{"compound": "BaV₂CoO₈(101̄0) surface", "space_group": "P3̄, No. 147", "system": "thickness t = 13.4 Å", "method": "HSE06", "magnetic moment per atom [μ_B/atom]": 0.08}
{"compound": "Ra₂TeH₂(101) surface", "space_group": "I4/mmm, No. 139", "system": "thickness t = 8.5 Å", "method": "PBEsol", "valence band maximum below the vacuum level [eV]": 2.67}
{"compound": "La₃Y₂", "space_group": "R3̄m, No. 166", "method": "PET-OMAD-S (machine-learned potential)", "mean atomic volume [Å³/atom]": 32.7}
{"compound": "D022 NbPd3", "space_group": "I4/mmm", "system": "Zn substituting for Nb, 1 in 9", "method": "HSE06", "electronic density of states near the Fermi level (within about 0.4 eV) [states/eV per atom]": 0.343}
{"compound": "Ac2Cu2O5", "space_group": "C2/m", "method": "MACE-MPA-0 (machine-learned potential)", "Hill shear modulus [GPa]": 44.50, "modulus of elasticity (Hill average) [GPa]": 117.0, "Poisson's ratio (Hill)": 0.315, "speed of sound (longitudinal, polycrystalline) [km s⁻¹]": 4.591, "transverse wave speed cT in a polycrystalline solid [km s⁻¹]": 2.386, "θD from elastic constants [K]": 318.1}
{"compound": "Co₄Ni", "space_group": "C2/m, No. 12", "method": "MEAM (force field)", "mean atomic volume [Å³/atom]": 11.0}
{"compound": "Au₈CuGe₂(010) surface", "space_group": "C2/m, No. 12", "system": "thickness t = 10.6 Å", "method": "HISS", "electronic density of states near the Fermi level (within about 0.2 eV) [states/eV per atom]": 0.277}
{"compound": "ZrTiSe4", "space_group": "C2/m", "system": "neutral Ti-on-Zr antisite, 36-atom cell", "method": "r²SCAN", "remark": "doubtful: the average over energy may be far from the value at the Fermi level itself, and can even change the other way", "electronic density of states near the Fermi level (within about 0.4 eV) [states/eV per atom]": 0.195}
{"compound": "Ti₃TaRu₂", "space_group": "P4/mmm, No. 123", "system": "point defect Zr_Ta, 1 out of 4", "method": "OFR2", "electronic density of states near the Fermi level (within about 0.4 eV) [states/eV per atom]": 0.657}
{"compound": "Ni₅O₈", "space_group": "R3̄m, No. 166", "system": "neutral point defect Cuᵢ, 26-atom simulation cell", "method": "PBEsol", "remark": "doubtful: the cells may be in different spin or electronic states, so their differences needn't come from the stated change", "electronic density of states near the Fermi level (within about 0.4 eV) [states/eV per atom]": 0.449, "spin polarisation of the electronic states near the Fermi level [%]": 10.63, "largest on-site spin moment [Bohr magnetons]": 1.288}
{"compound": "Pd₄SeS₇", "space_group": "P3m1, No. 156", "method": "rVV10", "electronic density of states near the Fermi level (within about 0.4 eV) [states/eV per atom]": 0.365, "enthalpy of mixing ΔH_mix from the P3̄m1 end members PdSe₂ and PdS₂ [meV atom⁻¹]": 1.821}
{"compound": "Sn₂PtS₆", "space_group": "C2/m, No. 12", "method": "rVV10", "remark": "without LO-TO splitting", "maximum zone-center phonon frequency (no LO-TO splitting) [cm^-1]": 316}
{"compound": "Ti₂Al(101̄0) surface", "space_group": "P6̄2m, No. 189", "system": "thickness t = 17.3 Å", "method": "r²SCAN", "E_vac − EF [eV]": 3.41}
{"compound": "Na₂CaGeBr₆", "space_group": "R3, No. 146", "system": "point defect Se_Br (site 1 of 2), 1 out of 18", "method": "vdW-DF-C09", "total spin magnetic moment of the cell [Bohr magnetons]": 1, "largest on-site spin moment [Bohr magnetons]": 0.272}
{"compound": "BaCoSeSO8", "space_group": "Cm", "method": "TM", "reflectance (589 nm) [%]": 9.569, "refractive index at 589 nm": 1.896, "589 nm extinction coefficient": 0.000, "refractive index at 193 nm": 1.943, "193 nm extinction coefficient": 0.568}
{"compound": "2H-gold(112̄0) surface", "system": "thickness t = 5.7 Å", "method": "r²SCAN", "specific surface energy [J/m2]": 1.00, "observed": "Au (fcc, Fm-3m): mean surface energy 1.4 J/m²"}